AlMoTiC in No. 186 by DFT (LDA) (remark: doubtful: it includes the strain energy of another functional's geometry) -> formation energy -0.59 eV per atom
VWCN in R3m by DFT-PBEsol -> formation energy -0.44 eV per atom
AlTa3C in No. 221 by LAK -> formation energy -0.14 eV per atom
Ti2NbCN2 in P3m1 by DFT (LDA) (remark: doubtful: it includes the strain energy of another functional's geometry) -> formation energy -1.59 eV per atom
TiIr3 in I4/mmm by DFT-PBEsol -> formation energy -0.60 eV per atom
ZnIn2Se4 in I-4 by DFT-PBEsol -> formation energy -0.56 eV per atom
OsSe2 in Pa-3 by DFT-PBEsol -> formation energy -0.25 eV per atom; vs experiment: formation enthalpy = -0.415 eV/atom (298 K)
rock-salt ZrN by PET-MAD-S 1.6 (machine-learned potential) -> formation energy -1.98 eV per atom; vs experiment: formation enthalpy = -365.3 kJ/mol (fcc metal lattice, 298 K)
Ru2GeSi in P4/mmm by DFT-PBEsol -> formation energy -0.50 eV per atom
HgBeS2 in No. 115 by DFT (LDA) -> formation energy -0.67 eV per atom
AlPtNi in No. 107 by BLYP -> formation energy -0.64 eV per atom
In2Sr in No. 194 by DFT-r2SCAN -> formation energy -0.63 eV per atom
Ru3TaTi2 in No. 123 by vdW-DF-cx (remark: doubtful: it includes the strain energy of another functional's geometry) -> formation energy -0.64 eV per atom
Ga3Ru2Ni in No. 164 by DFT (LDA) (remark: doubtful: it includes the strain energy of another functional's geometry) -> formation energy -0.37 eV per atom
MgCaSi2O6 in No. 148 by DFT-PBEsol -> formation energy -2.91 eV per atom; vs experiment: MgCaSi2O6 (diopside, C2/c): formation enthalpy = -3210.8 kJ/mol, or -3.3277 eV/atom (298.15 K)
ordered Ga0.5Al0.5P0.5Sb0.5 in No. 25 by DFT-PBEsol -> formation energy -0.23 eV per atom
AlIn2P2Sb in No. 119 by DFT-PBEsol -> formation energy -0.21 eV per atom
CdZn2S2Te in P3m1 by PET-OMAD-S (machine-learned potential) -> formation energy -0.57 eV per atom
AlRu2Ti in No. 123 by BLYP (remark: doubtful: it includes the strain energy of another functional's geometry) -> formation energy -0.74 eV per atom
ordered BaMo0.5W0.5O4 in No. 82 by LAK (remark: doubtful: it includes the strain energy of another functional's geometry) -> formation energy -2.93 eV per atom
MgZnTe2 in R3m by DFT (LDA) -> formation energy -0.60 eV per atom
GaCuS2 in P3m1 by BLYP -> formation energy -0.44 eV per atom
MoNbTaC2 in No. 160 by DFT-r2SCAN -> formation energy -0.53 eV per atom
ordered InP0.5Sb0.5 in No. 115 by DFT-PBEsol -> formation energy -0.09 eV per atom
Ag3Rh in P-6m2 by DFT-PBE (remark: doubtful: it includes the strain energy of another functional's geometry) -> formation energy 0.16 eV per atom
shandite Sn2Rh3S2 by DFT-PBEsol -> formation energy -0.57 eV per atom
ordered Sc0.5In0.5N in No. 123, superlattice period 1 + 1 by PET-OMat-S (machine-learned potential) -> formation energy -0.79 eV per atom
Au2CuY3 in No. 164 by PET-OMAD-S (machine-learned potential) -> formation energy -0.65 eV per atom
CuBa2O2Cl in No. 166 by DFT (LDA) (remark: doubtful: it includes the strain energy of another functional's geometry) -> formation energy -2.32 eV per atom
Heusler SnAg2Li by PET-OMat-S (machine-learned potential) -> formation energy -0.24 eV per atom
MoWTaC2 in No. 160 by DFT-r2SCAN -> formation energy -0.15 eV per atom
GePbC2 in No. 115 by LAK -> formation energy 1.03 eV per atom